{"compound": "triclinic HgPbI4", "space_group": "P1, No. 1", "method": "r²SCAN+rVV10", "density [g/cm³]": 6.13, "energy above competing phases [meV/atom]": 25, "cohesive energy [eV/atom]": 2.12}
{"compound": "hexagonal PdTi6Sb2", "space_group": "P-62m, No. 189", "method": "the learned potential PET-MAD, at its own relaxed structure and not DFT's", "volume, as a learned potential alone relaxes it [Å³ per atom]": 18.03, "formation energy, as a learned potential alone relaxes it [eV per atom]": -0.470, "energy above rivals, as a learned potential alone relaxes it [meV per atom]": 55}
{"compound": "ScVO2(SeO3)2", "space_group": "P21/c", "method": "r²SCAN+rVV10", "density [g/cm³]": 4.02, "energy above competing phases [meV/atom]": -13, "cohesive energy [eV/atom]": 5.11, "measured": "density 3.938 g/cm³ (α, calculated from X-ray cell)"}
{"compound": "NaCa2N", "space_group": "P-3m1", "method": "r2SCAN", "resistivity at 300 K [μΩ cm]": 7.2}